First-principles data

* m-Hf0.5Zr0.5O2 (001) slab in vacuum (P21/c, 8 cation layers), Hf and Zr in alternate planes, with 2 H2O taken up on each face per 27 Å² cell: r2SCAN+rVV10 (remark: not checked against measurements; sensitive to the arrangement of H) average bond distance d_avg on the higher-vacuum-level face for H2O coordinated by 1 cation 2.37 angstrom, average H2O Bader charge on the termination with the higher vacuum level (species bound to 1 cation) 0.01 e